Simulation summary

crystal; case; functional; remark; harmonic wavenumber (intensity-weighted mean) [cm-1]
Q³ α-cristobalite SiO2(101) surface (4.9 SiOH nm⁻²); band of the symmetric C-H stretch of CH3 bonded to Si (3 modes per cell) at the reacting site before the step O-SiMe3* + ZrCl4 → O-ZrCl3* + SiMe3Cl (earlier: SiMe3(NMe2) binds at O-H and loses NMe2 as HNMe2), cell covering 1.6 square nanometres; rev-vdW-DF2; such values missed their lab check in r2SCAN+rVV10; 2931